Relaxed structures from a DFT study of these cases:
- MoF6 adsorbed on a full inhibitor layer of trimethoxy(propyl)silane (bound by Si(nPr)(OMe)3 → SiC5H13O2* + CH2O* + ½ H2; 2.0 per nm²) on bare Mo(110)
- the reaction MoF6 → MoF4* + F* + F* at a full inhibitor layer of trimethoxy(propyl)silane (bound by Si(nPr)(OMe)3 → SiC5H13O2* + CH2O* + ½ H2; 2.0 per nm²) on bare Mo(110)
- the reaction MoF6 → MoF6* (between the inhibitors) at a full inhibitor layer of trimethoxy(propyl)silane (bound by Si(nPr)(OMe)3 → SiC5H13O2* + CH2O* + ½ H2; 2.0 per nm²) on bare Mo(110)
- MoF6 adsorbed on a full inhibitor layer of trimethoxy(propyl)silane (bound by Si(nPr)(OMe)3 → SiC5H13O2* + CH2O* + ½ H2; 2.0 per nm²), less one molecule per cell, on bare Mo(110)
- the reaction MoF6 → MoF4* + F* + F* at a full inhibitor layer of trimethoxy(propyl)silane (bound by Si(nPr)(OMe)3 → SiC5H13O2* + CH2O* + ½ H2; 2.0 per nm²), less one molecule per cell, on bare Mo(110)

They can include metastable forms and reference structures, such as a clean host or a free molecule. Learned potentials proposed many of the starting structures, and made any amorphous part.

A slab (C18F6H45Mo89O9Si3), relaxed in r2SCAN+rVV10 with the first 44 atoms held:
170
Lattice="12.9631 0 0 -6.1003 11.8623 0 0 0 27.5" pbc="T T F"
Mo 6.482 0 6
Mo 9.15 0.539 6
Mo 11.819 1.078 6
Mo 1.525 1.618 6
Mo 4.194 2.157 6
Mo 6.863 2.696 6
Mo 9.532 3.235 6
Mo -0.762 3.774 6
Mo 1.906 4.314 6
Mo 4.575 4.853 6
Mo 7.244 5.392 6
Mo -3.05 5.931 6
Mo -0.381 6.47 6
Mo 2.288 7.01 6
Mo 4.957 7.549 6
Mo 7.625 8.088 6
Mo -2.669 8.627 6
Mo 0 9.166 6
Mo 2.669 9.706 6
Mo 5.338 10.245 6
Mo -4.957 10.784 6
Mo -2.288 11.323 6
Mo 0 0 8.223
Mo 2.669 0.539 8.223
Mo 5.338 1.078 8.223
Mo 8.007 1.618 8.223
Mo 10.676 2.157 8.223
Mo 0.381 2.696 8.223
Mo 3.05 3.235 8.223
Mo 5.719 3.774 8.223
Mo 8.388 4.314 8.223
Mo -1.906 4.853 8.223
Mo 0.763 5.392 8.223
Mo 3.431 5.931 8.223
Mo 6.1 6.47 8.223
Mo 8.769 7.01 8.223
Mo -1.525 7.549 8.223
Mo 1.144 8.088 8.223
Mo 3.813 8.627 8.223
Mo 6.482 9.166 8.223
Mo -3.813 9.706 8.223
Mo -1.144 10.245 8.223
Mo 1.525 10.784 8.223
Mo 4.194 11.323 8.223
Mo 4.194 2.176 10.419
Mo 7.217 5.406 10.433
Mo -0.378 6.482 10.399
Mo 2.666 9.704 10.426
Mo -4.991 10.784 10.443
Mo -2.304 11.311 10.437
Mo 0.401 11.861 10.442
Mo 9.151 0.539 10.503
Mo 11.817 1.068 10.469
Mo 1.52 1.616 10.453
Mo 6.879 2.701 10.475
Mo 9.538 3.213 10.475
Mo -0.762 3.756 10.465
Mo 1.915 4.32 10.458
Mo 4.575 4.856 10.475
Mo 9.908 5.933 10.47
Mo 2.302 7.008 10.454
Mo 4.972 7.556 10.459
Mo 7.64 8.102 10.478
Mo -2.664 8.623 10.458
Mo 0.014 9.184 10.465
Mo 5.325 10.246 10.464
Mo 5.252 1.105 12.467
Mo 0.722 5.424 12.55
Mo 0.019 0.009 12.558
Mo 2.663 0.553 12.602
Mo 0.448 2.709 12.634
Mo 3.05 3.215 12.608
Mo 8.41 4.316 12.603
Mo -1.848 4.872 12.626
Mo 6.121 6.443 12.555
Mo -1.494 7.57 12.609
Mo 1.119 8.101 12.607
Mo 3.852 8.629 12.585
Mo -3.815 9.777 12.585
Mo 4.213 11.31 12.635
Mo 10.662 2.144 12.69
Mo 5.787 3.817 12.72
Mo 3.468 5.934 12.674
Mo 8.795 6.964 12.672
Mo 6.507 9.155 12.737
Mo -1.191 10.194 12.689
Mo 1.503 10.781 12.676
Mo 7.984 1.607 12.76
O -2.78 7.614 14.245
C 1.541 4.175 14.299
O 2.939 4.468 14.259
C -2.548 9.023 14.321
O 0.222 10.588 14.336
C 1.142 9.554 14.475
H 1.016 5.155 14.555
H 0.642 8.555 14.633
H -3.543 9.527 14.579
Si 5.821 1.754 14.793
Si 9.597 3.997 14.827
O -1.933 4.933 14.827
O 10.33 2.418 14.875
O 5.706 3.454 14.898
O 6.371 8.966 14.929
O 7.51 1.513 14.97
Si 4.647 8.975 14.99
H 1.311 3.519 15.148
H -1.923 9.267 15.183
H 1.843 9.732 15.29
H 2.976 0.817 15.467
H 9.002 0.266 15.621
H -0.561 6.268 15.563
H 4.545 6.647 15.593
H 2.157 7.326 15.626
H -0.74 2.443 15.739
H 11.367 0.885 15.753
O 4.292 10.385 15.815
C 11.25 1.962 15.877
C -1.14 5.418 15.917
H 7.772 6.115 15.901
H 7.564 10.357 15.903
C 8.11 0.739 16.022
H 3.282 2.462 15.974
H 6.038 5.16 15.983
H 8.097 8.654 16.012
C 7.233 9.321 16.015
C 5.451 4.248 16.057
H 4.393 4.493 16.098
C 4.23 7.536 16.148
C 4.937 1.09 16.307
C 3.439 1.417 16.267
H -0.472 4.632 16.276
H 5.08 0.009 16.365
H 1.313 11.841 16.376
C 8.867 4.355 16.522
H 9.344 6.475 16.544
C 2.758 7.392 16.541
F -0.342 8.242 16.64
H 7.996 3.712 16.68
H -1.779 5.754 16.731
C 8.474 5.829 16.697
H 8.374 1.404 16.849
H 10.86 2.189 16.872
H 2.637 5.246 16.852
H 5.741 3.7 16.954
H 4.864 7.569 17.048
H 6.699 9.207 16.96
H 2.41 8.286 17.067
H 5.395 1.503 17.216
C 4.111 10.502 17.225
H 9.595 4.08 17.297
F -2.263 9.889 17.325
C 2.46 6.172 17.406
H 1.653 1.352 17.499
H 3.049 10.6 17.466
C 2.724 1.149 17.585
H 4.639 11.392 17.576
H 1.42 6.18 17.736
H 4.5 9.635 17.763
H 2.854 0.111 17.895
F 0.287 10.42 17.946
C 7.879 6.115 18.069
H 7.596 7.165 18.17
H 6.99 5.505 18.254
H 3.087 6.156 18.301
Mo -0.902 8.997 18.285
H 3.12 1.789 18.378
F -2.056 7.534 18.51
H 8.606 5.9 18.855
F 0.457 8.078 19.168
F -1.48 9.791 19.856

A slab (C18F6H45Mo89O9Si3), relaxed in r2SCAN+rVV10 with the first 44 atoms held:
170
Lattice="12.9631 0 0 -6.1003 11.8623 0 0 0 27.5" pbc="T T F"
Mo 6.482 0 6
Mo 9.15 0.539 6
Mo 11.819 1.078 6
Mo 1.525 1.618 6
Mo 4.194 2.157 6
Mo 6.863 2.696 6
Mo 9.532 3.235 6
Mo -0.762 3.774 6
Mo 1.906 4.314 6
Mo 4.575 4.853 6
Mo 7.244 5.392 6
Mo -3.05 5.931 6
Mo -0.381 6.47 6
Mo 2.288 7.01 6
Mo 4.957 7.549 6
Mo 7.625 8.088 6
Mo -2.669 8.627 6
Mo 0 9.166 6
Mo 2.669 9.706 6
Mo 5.338 10.245 6
Mo -4.957 10.784 6
Mo -2.288 11.323 6
Mo 0 0 8.223
Mo 2.669 0.539 8.223
Mo 5.338 1.078 8.223
Mo 8.007 1.618 8.223
Mo 10.676 2.157 8.223
Mo 0.381 2.696 8.223
Mo 3.05 3.235 8.223
Mo 5.719 3.774 8.223
Mo 8.388 4.314 8.223
Mo -1.906 4.853 8.223
Mo 0.763 5.392 8.223
Mo 3.431 5.931 8.223
Mo 6.1 6.47 8.223
Mo 8.769 7.01 8.223
Mo -1.525 7.549 8.223
Mo 1.144 8.088 8.223
Mo 3.813 8.627 8.223
Mo 6.482 9.166 8.223
Mo -3.813 9.706 8.223
Mo -1.144 10.245 8.223
Mo 1.525 10.784 8.223
Mo 4.194 11.323 8.223
Mo 6.501 -0.001 10.441
Mo 4.194 2.177 10.421
Mo 7.218 5.407 10.432
Mo -0.378 6.482 10.397
Mo 2.667 9.704 10.429
Mo -4.991 10.783 10.446
Mo -2.304 11.311 10.437
Mo 9.151 0.538 10.503
Mo 11.817 1.067 10.468
Mo 1.522 1.615 10.453
Mo 6.878 2.701 10.474
Mo 9.538 3.213 10.476
Mo -0.761 3.755 10.465
Mo 1.915 4.321 10.458
Mo 4.575 4.856 10.476
Mo 9.907 5.933 10.471
Mo 2.302 7.008 10.457
Mo 4.972 7.556 10.459
Mo 7.639 8.103 10.477
Mo -2.665 8.624 10.456
Mo 0.014 9.185 10.466
Mo 5.325 10.244 10.464
Mo 5.255 1.102 12.47
Mo 0.016 0.009 12.557
Mo 2.664 0.556 12.603
Mo 0.447 2.712 12.633
Mo 3.046 3.215 12.608
Mo 8.409 4.317 12.601
Mo -1.846 4.871 12.628
Mo 0.718 5.424 12.55
Mo 6.124 6.446 12.553
Mo -1.495 7.568 12.607
Mo 1.117 8.1 12.607
Mo 3.855 8.63 12.592
Mo -3.813 9.773 12.586
Mo 4.211 11.308 12.635
Mo 10.661 2.145 12.689
Mo 5.787 3.817 12.719
Mo 3.468 5.937 12.672
Mo 8.797 6.961 12.674
Mo 6.506 9.152 12.741
Mo -1.188 10.192 12.69
Mo 1.502 10.78 12.68
Mo 7.982 1.604 12.759
O -2.773 7.611 14.245
C 1.54 4.183 14.3
O 2.938 4.474 14.256
C -2.537 9.021 14.321
O 0.221 10.579 14.342
C 1.141 9.545 14.477
H 1.017 5.164 14.558
H 0.644 8.545 14.634
H -3.526 9.527 14.59
Si 5.829 1.757 14.795
Si 9.592 3.996 14.827
O -1.94 4.933 14.83
O 10.328 2.419 14.872
O 5.708 3.456 14.894
O 6.374 8.982 14.93
O 7.521 1.521 14.97
Si 4.651 8.985 14.997
H 1.31 3.527 15.15
H -1.904 9.258 15.178
H 1.842 9.723 15.293
H 2.992 0.753 15.495
H 9.006 0.26 15.607
H -0.574 6.266 15.584
H 4.553 6.659 15.607
H 2.164 7.33 15.638
H -0.735 2.428 15.718
H 11.351 0.882 15.761
O 4.3 10.395 15.824
C 11.251 1.963 15.871
H 3.268 2.426 15.922
C -1.143 5.404 15.924
H 7.782 6.124 15.905
H 7.586 10.351 15.911
C 8.121 0.739 16.016
C 5.442 4.256 16.047
H 6.038 5.162 15.977
H 8.097 8.64 16.009
C 7.242 9.318 16.017
H 4.385 4.505 16.071
C 4.236 7.549 16.16
C 4.95 1.104 16.315
C 3.445 1.399 16.263
H -0.467 4.617 16.266
H 5.115 0.028 16.399
H 1.321 11.845 16.371
C 8.853 4.348 16.52
H 9.353 6.462 16.562
C 2.764 7.402 16.553
F -0.373 8.235 16.622
H 7.975 3.712 16.664
H -1.78 5.719 16.748
C 8.475 5.825 16.703
H 8.396 1.398 16.843
H 10.873 2.209 16.866
H 2.658 5.257 16.879
H 5.716 3.708 16.95
H 6.707 9.207 16.962
H 4.869 7.586 17.059
H 2.414 8.298 17.075
H 5.394 1.548 17.217
C 4.117 10.515 17.234
H 9.571 4.058 17.299
F -2.266 9.924 17.29
C 2.468 6.186 17.423
H 1.664 1.356 17.504
H 3.056 10.627 17.471
C 2.74 1.178 17.595
H 4.656 11.397 17.587
H 1.426 6.188 17.746
H 4.492 9.642 17.773
F 0.289 10.426 17.898
H 2.891 0.158 17.951
C 7.874 6.106 18.074
H 6.968 5.516 18.242
H 7.619 7.161 18.189
H 3.087 6.183 18.324
Mo -0.916 9.02 18.259
H 3.126 1.861 18.356
F -2.084 7.572 18.505
H 8.587 5.859 18.863
F 0.441 8.108 19.154
F -1.491 9.843 19.816

A slab (C18F6H45Mo89O9Si3, net moment 1 μB), relaxed in r2SCAN+rVV10 with the first 44 atoms held:
170
Lattice="12.9631 0 0 -6.1003 11.8623 0 0 0 27.5" pbc="T T F"
Mo 6.482 0 6
Mo 9.15 0.539 6
Mo 11.819 1.078 6
Mo 1.525 1.618 6
Mo 4.194 2.157 6
Mo 6.863 2.696 6
Mo 9.532 3.235 6
Mo -0.762 3.774 6
Mo 1.906 4.314 6
Mo 4.575 4.853 6
Mo 7.244 5.392 6
Mo -3.05 5.931 6
Mo -0.381 6.47 6
Mo 2.288 7.01 6
Mo 4.957 7.549 6
Mo 7.625 8.088 6
Mo -2.669 8.627 6
Mo 0 9.166 6
Mo 2.669 9.706 6
Mo 5.338 10.245 6
Mo -4.957 10.784 6
Mo -2.288 11.323 6
Mo 0 0 8.223
Mo 2.669 0.539 8.223
Mo 5.338 1.078 8.223
Mo 8.007 1.618 8.223
Mo 10.676 2.157 8.223
Mo 0.381 2.696 8.223
Mo 3.05 3.235 8.223
Mo 5.719 3.774 8.223
Mo 8.388 4.314 8.223
Mo -1.906 4.853 8.223
Mo 0.763 5.392 8.223
Mo 3.431 5.931 8.223
Mo 6.1 6.47 8.223
Mo 8.769 7.01 8.223
Mo -1.525 7.549 8.223
Mo 1.144 8.088 8.223
Mo 3.813 8.627 8.223
Mo 6.482 9.166 8.223
Mo -3.813 9.706 8.223
Mo -1.144 10.245 8.223
Mo 1.525 10.784 8.223
Mo 4.194 11.323 8.223
Mo 6.501 0 10.44
Mo 4.194 2.177 10.421
Mo 7.217 5.406 10.432
Mo -0.379 6.482 10.399
Mo 2.668 9.705 10.428
Mo -4.992 10.783 10.444
Mo -2.304 11.311 10.436
Mo 9.151 0.539 10.502
Mo 11.817 1.067 10.467
Mo 1.521 1.616 10.453
Mo 6.878 2.701 10.473
Mo 9.537 3.213 10.476
Mo -0.762 3.755 10.466
Mo 1.914 4.321 10.458
Mo 4.575 4.856 10.476
Mo 9.907 5.933 10.47
Mo 2.301 7.008 10.457
Mo 4.972 7.556 10.459
Mo 7.638 8.102 10.477
Mo -2.664 8.624 10.458
Mo 0.015 9.185 10.467
Mo 5.325 10.245 10.463
Mo 5.256 1.104 12.468
Mo 0.016 0.01 12.557
Mo 2.664 0.556 12.603
Mo 0.446 2.711 12.633
Mo 3.047 3.216 12.607
Mo 8.407 4.317 12.6
Mo -1.848 4.871 12.628
Mo 0.718 5.424 12.55
Mo 6.122 6.445 12.554
Mo -1.494 7.568 12.61
Mo 1.12 8.102 12.609
Mo 3.855 8.631 12.589
Mo -3.816 9.777 12.583
Mo 4.213 11.31 12.637
Mo 10.662 2.145 12.69
Mo 5.787 3.817 12.722
Mo 3.469 5.936 12.673
Mo 8.794 6.963 12.67
Mo 6.504 9.153 12.74
Mo -1.188 10.193 12.689
Mo 1.505 10.783 12.675
Mo 7.982 1.605 12.762
O -2.788 7.617 14.238
C 1.539 4.177 14.3
O 2.937 4.47 14.255
C -2.549 9.026 14.312
O 0.221 10.591 14.332
C 1.146 9.562 14.477
H 1.017 5.156 14.561
H 0.651 8.562 14.637
H -3.538 9.537 14.58
Si 5.824 1.758 14.798
Si 9.593 3.999 14.829
O -1.936 4.929 14.824
O 10.326 2.42 14.87
O 5.709 3.458 14.895
O 6.378 8.985 14.927
O 7.515 1.517 14.965
Si 4.655 8.989 14.994
H 1.312 3.52 15.149
H -1.918 9.267 15.167
H 1.841 9.745 15.296
H 2.985 0.776 15.466
H 9.001 0.263 15.614
H -0.555 6.254 15.563
H 4.557 6.662 15.595
H 2.166 7.33 15.617
H -0.744 2.443 15.733
H 11.36 0.886 15.753
O 4.301 10.401 15.813
C 11.246 1.964 15.873
H 3.26 2.437 15.946
C -1.144 5.412 15.919
H 7.769 6.123 15.891
H 7.588 10.36 15.905
C 8.116 0.743 16.02
H 6.035 5.162 15.985
H 8.101 8.651 16.014
C 7.246 9.327 16.016
C 5.441 4.254 16.052
H 4.384 4.5 16.077
C 4.236 7.55 16.149
C 4.938 1.1 16.31
C 3.435 1.399 16.256
H -0.488 4.62 16.288
H 5.102 0.023 16.389
H 1.315 11.854 16.384
C 8.856 4.36 16.519
H 9.34 6.478 16.542
C 2.762 7.4 16.535
F -0.403 8.242 16.525
H 7.984 3.718 16.674
H -1.784 5.765 16.725
C 8.467 5.836 16.689
H 8.392 1.412 16.839
H 10.856 2.195 16.867
H 2.652 5.253 16.851
H 5.717 3.704 16.953
H 6.708 9.22 16.959
H 4.866 7.585 17.051
H 2.407 8.293 17.059
H 5.381 1.536 17.216
F -2.316 9.917 17.189
C 4.112 10.518 17.224
H 9.581 4.086 17.297
C 2.466 6.18 17.399
H 1.648 1.323 17.488
H 3.048 10.609 17.46
C 2.723 1.135 17.577
H 4.634 11.411 17.576
H 1.423 6.185 17.722
H 4.505 9.654 17.762
F 0.329 10.41 17.816
H 2.868 0.103 17.896
C 7.871 6.125 18.06
H 6.973 5.527 18.242
H 7.606 7.179 18.164
Mo -0.946 9.026 18.17
H 3.085 6.171 18.3
H 3.109 1.789 18.363
F -2.102 7.535 18.408
H 8.594 5.899 18.845
F 0.419 8.067 19.007
F -1.58 9.924 19.654

A slab (C18F6H45Mo89O9Si3), relaxed in r2SCAN+rVV10 with the first 44 atoms held:
170
Lattice="12.9631 0 0 -6.1003 11.8623 0 0 0 27.5" pbc="T T F"
Mo 6.482 0 6
Mo 9.15 0.539 6
Mo 11.819 1.078 6
Mo 1.525 1.618 6
Mo 4.194 2.157 6
Mo 6.863 2.696 6
Mo 9.532 3.235 6
Mo -0.762 3.774 6
Mo 1.906 4.314 6
Mo 4.575 4.853 6
Mo 7.244 5.392 6
Mo -3.05 5.931 6
Mo -0.381 6.47 6
Mo 2.288 7.01 6
Mo 4.957 7.549 6
Mo 7.625 8.088 6
Mo -2.669 8.627 6
Mo 0 9.166 6
Mo 2.669 9.706 6
Mo 5.338 10.245 6
Mo -4.957 10.784 6
Mo -2.288 11.323 6
Mo 0 0 8.223
Mo 2.669 0.539 8.223
Mo 5.338 1.078 8.223
Mo 8.007 1.618 8.223
Mo 10.676 2.157 8.223
Mo 0.381 2.696 8.223
Mo 3.05 3.235 8.223
Mo 5.719 3.774 8.223
Mo 8.388 4.314 8.223
Mo -1.906 4.853 8.223
Mo 0.763 5.392 8.223
Mo 3.431 5.931 8.223
Mo 6.1 6.47 8.223
Mo 8.769 7.01 8.223
Mo -1.525 7.549 8.223
Mo 1.144 8.088 8.223
Mo 3.813 8.627 8.223
Mo 6.482 9.166 8.223
Mo -3.813 9.706 8.223
Mo -1.144 10.245 8.223
Mo 1.525 10.784 8.223
Mo 4.194 11.323 8.223
Mo 6.512 0 10.432
Mo 1.522 1.609 10.441
Mo 7.219 5.409 10.434
Mo -0.381 6.463 10.406
Mo 2.297 7.014 10.423
Mo 4.965 7.547 10.446
Mo 7.633 8.093 10.449
Mo -2.66 8.613 10.439
Mo 2.667 9.696 10.389
Mo -2.27 11.306 10.416
Mo 9.162 0.549 10.504
Mo 11.823 1.094 10.505
Mo 4.173 2.171 10.47
Mo 6.874 2.712 10.468
Mo 9.532 3.231 10.471
Mo -0.79 3.77 10.455
Mo 1.899 4.306 10.484
Mo 4.582 4.85 10.471
Mo 9.904 5.939 10.476
Mo 0.023 9.181 10.457
Mo 5.335 10.26 10.469
Mo -4.961 10.799 10.456
Mo 5.331 1.106 12.492
Mo 0.769 5.439 12.549
Mo 6.142 6.464 12.54
Mo -3.812 9.708 12.491
Mo 8.384 4.351 12.605
Mo -1.847 4.884 12.609
Mo -1.498 7.59 12.603
Mo 1.125 8.127 12.566
Mo 3.872 8.657 12.591
Mo -1.17 10.179 12.648
Mo 4.126 11.244 12.6
Mo 2.765 0.543 12.724
Mo 7.981 1.636 12.733
Mo 0.406 2.738 12.711
Mo 2.972 3.186 12.672
Mo 5.787 3.821 12.719
Mo 3.443 5.96 12.682
Mo 8.812 6.974 12.673
Mo 6.499 9.109 12.701
Mo 1.536 10.769 12.672
Mo -5.974 11.814 12.669
Mo 10.556 2.242 12.781
F 11.179 0.571 13.983
O 3.266 4.701 14.279
O -2.771 7.66 14.265
C -2.524 9.067 14.298
O 0.225 10.56 14.331
C 2.124 5.485 14.436
C 1.133 9.511 14.459
H -3.512 9.596 14.502
H 1.21 4.86 14.602
H 0.622 8.51 14.604
F -5.782 11.662 14.735
F 2.871 0.053 14.845
Mo 1.454 1.479 14.809
Si 5.891 1.761 14.845
F 0.033 2.915 14.821
O -1.971 5.131 14.807
O 7.603 1.562 14.949
O 5.748 3.461 14.912
Si 9.523 4.245 14.873
O 6.399 9.033 14.877
O 10.204 2.679 14.999
Si 4.68 8.99 15.007
H 2.225 6.208 15.244
H -1.924 9.344 15.172
H 1.856 9.684 15.257
H 9.152 0.316 15.484
H -0.631 6.532 15.459
F 2.647 2.722 15.61
H 8.172 8.323 15.624
H 4.283 6.677 15.715
H 5.609 5.286 15.804
C -1.139 5.645 15.842
O 4.283 10.386 15.818
C 8.196 0.643 15.878
C 7.386 9.014 15.916
H 11.412 1.345 16.015
H 1.447 11.642 16.019
C 5.409 4.25 16.056
H -0.4 4.898 16.139
H 7.532 6.188 16.127
H 7.783 10.019 16.056
C 10.86 2.255 16.213
H 4.357 4.116 16.299
C 4.337 7.614 16.273
H -1.029 11.861 16.302
C 5.172 1.078 16.44
H 4.147 1.455 16.438
H 2.194 7.868 16.45
H -1.407 3.014 16.56
C 8.847 4.553 16.606
F 0.968 1.128 16.685
H -1.75 5.927 16.701
H 9.088 6.684 16.727
H 8.33 1.147 16.835
H 8.079 3.789 16.777
H 6.931 8.668 16.844
H 6.033 3.957 16.899
C 8.293 5.945 16.876
H 5.824 11.254 16.912
H 10.107 2.074 16.977
H 5.194 7.497 16.952
C 3.063 7.766 17.109
C 4.868 10.745 17.064
H 9.645 4.332 17.326
H 2.748 5.649 17.491
H 4.186 11.422 17.584
H 6.571 2.199 17.727
H 3.098 8.696 17.684
H 5.028 9.87 17.704
C 5.825 1.399 17.803
C 2.844 6.585 18.05
H 6.381 0.526 18.156
C 7.72 6.09 18.281
H 6.89 5.397 18.442
H 4.243 2.691 18.527
H 7.352 7.1 18.472
H 3.689 6.472 18.733
H 1.941 6.709 18.652
C 4.784 1.796 18.843
H 4.042 1.004 18.967
H 8.48 5.868 19.034
H 5.24 1.996 19.816

A slab (C18F6H45Mo89O9Si3, net moment 1.2 μB), relaxed in r2SCAN+rVV10 with the first 44 atoms held:
170
Lattice="12.9631 0 0 -6.1003 11.8623 0 0 0 27.5" pbc="T T F"
Mo 6.482 0 6
Mo 9.15 0.539 6
Mo 11.819 1.078 6
Mo 1.525 1.618 6
Mo 4.194 2.157 6
Mo 6.863 2.696 6
Mo 9.532 3.235 6
Mo -0.762 3.774 6
Mo 1.906 4.314 6
Mo 4.575 4.853 6
Mo 7.244 5.392 6
Mo -3.05 5.931 6
Mo -0.381 6.47 6
Mo 2.288 7.01 6
Mo 4.957 7.549 6
Mo 7.625 8.088 6
Mo -2.669 8.627 6
Mo 0 9.166 6
Mo 2.669 9.706 6
Mo 5.338 10.245 6
Mo -4.957 10.784 6
Mo -2.288 11.323 6
Mo 0 0 8.223
Mo 2.669 0.539 8.223
Mo 5.338 1.078 8.223
Mo 8.007 1.618 8.223
Mo 10.676 2.157 8.223
Mo 0.381 2.696 8.223
Mo 3.05 3.235 8.223
Mo 5.719 3.774 8.223
Mo 8.388 4.314 8.223
Mo -1.906 4.853 8.223
Mo 0.763 5.392 8.223
Mo 3.431 5.931 8.223
Mo 6.1 6.47 8.223
Mo 8.769 7.01 8.223
Mo -1.525 7.549 8.223
Mo 1.144 8.088 8.223
Mo 3.813 8.627 8.223
Mo 6.482 9.166 8.223
Mo -3.813 9.706 8.223
Mo -1.144 10.245 8.223
Mo 1.525 10.784 8.223
Mo 4.194 11.323 8.223
Mo 6.511 0 10.431
Mo 1.522 1.606 10.44
Mo 7.218 5.409 10.434
Mo -0.382 6.463 10.407
Mo 2.295 7.014 10.422
Mo 4.964 7.548 10.447
Mo 7.633 8.092 10.449
Mo -2.66 8.614 10.44
Mo 2.667 9.697 10.391
Mo -2.274 11.308 10.422
Mo 9.163 0.547 10.505
Mo 11.821 1.094 10.502
Mo 4.173 2.171 10.467
Mo 6.875 2.712 10.468
Mo 9.531 3.231 10.47
Mo -0.787 3.767 10.461
Mo 1.899 4.308 10.481
Mo 4.582 4.851 10.47
Mo 9.905 5.937 10.476
Mo 0.022 9.183 10.459
Mo 5.336 10.26 10.47
Mo -4.961 10.798 10.456
Mo 5.323 1.109 12.49
Mo 6.14 6.463 12.54
Mo -3.813 9.709 12.492
Mo 8.383 4.35 12.604
Mo -1.851 4.883 12.611
Mo 0.771 5.44 12.552
Mo -1.496 7.588 12.602
Mo 1.127 8.128 12.569
Mo 3.868 8.653 12.586
Mo -1.169 10.178 12.649
Mo 4.135 11.243 12.601
Mo 2.762 0.543 12.733
Mo 7.984 1.634 12.733
Mo 0.415 2.734 12.713
Mo 2.967 3.186 12.661
Mo 5.785 3.819 12.721
Mo 3.442 5.961 12.682
Mo 8.813 6.971 12.671
Mo 6.504 9.107 12.7
Mo 1.532 10.771 12.673
Mo -5.978 11.807 12.677
Mo 10.554 2.242 12.776
F 11.221 0.575 13.965
O 3.271 4.681 14.265
O -2.771 7.659 14.262
C -2.526 9.067 14.3
O 0.221 10.565 14.332
C 2.132 5.467 14.436
C 1.132 9.519 14.462
H -3.512 9.594 14.508
H 1.22 4.844 14.607
H 0.624 8.517 14.61
F -5.758 11.593 14.72
F 2.883 0.039 14.832
Si 5.883 1.77 14.842
F 0.023 2.95 14.796
O -1.979 5.124 14.809
Mo 1.444 1.474 14.86
O 7.593 1.555 14.945
O 5.757 3.471 14.912
Si 9.52 4.231 14.873
O 6.395 8.991 14.875
O 10.201 2.665 14.992
Si 4.675 8.979 15.001
H 2.241 6.186 15.246
H -1.923 9.34 15.172
H 1.856 9.695 15.259
H 9.133 0.304 15.494
H -0.657 6.536 15.477
H 8.176 8.304 15.623
F 2.568 2.788 15.695
H 4.267 6.675 15.727
H 5.605 5.291 15.814
C -1.144 5.63 15.846
O 4.294 10.389 15.795
C 8.181 0.645 15.886
C 7.378 8.981 15.919
H 11.429 1.338 15.995
H 1.424 11.652 16.04
C 5.399 4.254 16.056
H -0.388 4.891 16.117
H 7.535 6.175 16.134
H 7.758 9.99 16.067
C 10.869 2.242 16.2
H 4.984 0.034 16.29
H 4.342 4.118 16.28
C 4.315 7.617 16.278
C 5.139 1.107 16.431
H 4.133 1.536 16.421
H 2.17 7.864 16.434
H -1.403 3.006 16.545
C 8.839 4.53 16.605
F 0.927 1.077 16.705
H -1.75 5.882 16.718
H 9.096 6.66 16.732
H 8.321 1.162 16.835
H 8.063 3.773 16.767
H 6.924 8.618 16.841
H 6.008 3.954 16.906
C 8.296 5.926 16.881
H 5.828 11.252 16.903
H 10.122 2.05 16.968
H 5.166 7.505 16.965
C 4.871 10.744 17.048
C 3.035 7.774 17.101
H 9.632 4.298 17.327
H 2.723 5.661 17.506
H 4.185 11.421 17.564
H 6.53 2.201 17.747
H 3.062 8.712 17.665
H 5.024 9.867 17.686
C 5.794 1.391 17.8
H 6.36 0.513 18.122
C 2.812 6.604 18.054
C 7.727 6.07 18.287
H 6.892 5.383 18.447
H 7.367 7.083 18.483
H 4.201 2.643 18.566
H 1.905 6.732 18.648
H 3.654 6.501 18.745
H 4.014 0.94 18.948
C 4.749 1.742 18.853
H 8.487 5.841 19.038
H 5.203 1.913 19.832
